Calculated properties

compound & symmetry & case & functional & remark & result \\
\hline
PtNiSi2 & Pmn21 & (100) surface, 5.3 Å film & DFT-PBE & - & workfunction 4.67 eV \\
Ti$_{2}$CN & C2/m & N-site O, 12.5% O-doped & r2SCAN+D3(BJ)-ATM & - & mean density of states in a window of roughly ±0.4 eV centred on E$_{F}$ 0.316 states/eV per atom \\
Hf3Ti2N5 & C2/m & (100) surface, 18.2 Å film & DFT-r2SCAN & - & workfunction 4.15 eV \\
chalcopyrite AgGaS2 & I-42d & (110) surface, 4.1 Å film & DFT (LDA) & doubtful: it includes the strain energy of another functional's geometry & E$_{surf}$ 0.49 J/m² \\
Ge3Si3C2 & P3m1 & (11-20) surface, 6.7 Å film & DFT-PBE & - & workfunction 4.29 eV \\
Y$_{3}$In$_{3}$AlGaN$_{8}$ & Cm, No. 8 & - & DFT-PBE & doubtful & directional harmonic mean hole mass ⟨1/m$_{h}$*⟩⁻¹ 0.915 m_e \\
LiGe(0 0 1) slab & I4$_{1}$/amd & d$_{slab}$ = 17.1 Å & DFT-PBE & doubtful: it includes the strain energy of another functional's geometry & E$_{surf}$ 0.43 J/m² \\
khatyrkite (CuAl$_{2}$) & - & (1 0 1) face, d$_{slab}$ = 3.8 Å & DFT-PBE & - & mean density of states in a window of roughly ±0.2 eV centred on E$_{F}$ 0.510 states/eV per atom \\
Zn$_{4}$CaSrP$_{4}$(0 1 0) slab & C2/m & d$_{slab}$ = 4.0 Å & DFT-r2SCAN & - & average distance from each atom to its closest neighbor 2.452 angstrom; film thickness (nucleus to nucleus) 2.344 angstrom; shortest interatomic contact 2.328 angstrom \\
VTaO$_{5}$(0 1 0) slab & P2$_{1}$/m & d$_{slab}$ = 9.3 Å & DFT-r2SCAN & - & ionisation energy 6.65 eV \\
Zn$_{4}$S$_{3}$Se(11-20) slab & P3m1 & d$_{slab}$ = 9.5 Å & PET-OMAD-S (machine-learned potential) & - & E$_{surf}$ 0.41 J/m² \\
Li8SO3 & Pm-3m & - & DFT-PBEsol & doubtful: the cell and its end members may not have kept one structure & mixing energy relative to Li$_{2}$O and Li$_{2}$S in the Fm-3m structure 111.9 meV per atom \\
SiGe & P6$_{3}$mc & Si-site Sb (site 2 of 2), sublattice concentration 1/16 & DFT-r2SCAN & - & cell length a 3.951 angstrom; length of lattice vector c 12.88 angstrom; average distance from the dopant site to its 4 nearest neighbors 2.601 angstrom; relative change in volume per atom 2.028 % \\
CaC2-type BaO$_{2}$(1 1 0) slab & - & d$_{slab}$ = 10.7 Å & DFT-PBEsol & - & E$_{surf}$ 0.44 J/m² \\
Sn$_{4}$C$_{3}$Ge(11-20) slab & P3m1 & d$_{slab}$ = 7.5 Å & DFT-PBE & - & EA 4.23 eV \\
Ta3NbSi4C8 & P3m1 & neutral Ta vacancy (site 1 of 3), 48-atom cell, from the pure elements & DFT-r2SCAN & doubtful: it includes the strain energy of another functional's geometry & defect formation energy 4.46 eV \\
Mn$_{2}$TeSe & R-3m & - & DFT-PBEsol & - & cell length a 3.857 angstrom; length of lattice vector c 18.92 angstrom \\
NbTaP$_{2}$ & Cm & - & DFT-PBEsol & - & formation energy from the elements -1.07 eV/atom \\
InAl2As3 & P3m1 & Zn substituting for Al (site 2 of 2), 1 in 8 & PBE+D4 & doubtful: it includes the strain energy of another functional's geometry & ΔE$_{sub}$ 0.97 eV \\
Cd$_{2}$AsPSe$_{6}$ & R3 & - & optB88-vdW & - & average volume per atom 25.5 Å³/atom \\
Ru$_{3}$NiSi$_{8}$ & Pm-3m & - & PET-OMat-S (machine-learned potential) & - & formation energy from the elements -0.32 eV/atom \\
AlInPSb & R3m & neutral In vacancy, supercell of 28 atoms & DFT-HSE06 & doubtful & net magnetic moment of the simulation cell (spin only) 3 μB \\
ZnSnO3 & C2/m & (001) surface, 23.0 Å film & DFT-PBE & - & E$_{surf}$ 0.78 J/m² \\
Si$_{4}$C$_{3}$Ge & P-4m2 & neutral Si vacancy (next to 4 C), supercell of 32 atoms & r2SCAN+SOC & - & mean density of states in a window of roughly ±0.4 eV centred on E$_{F}$ 0.157 states/eV per atom \\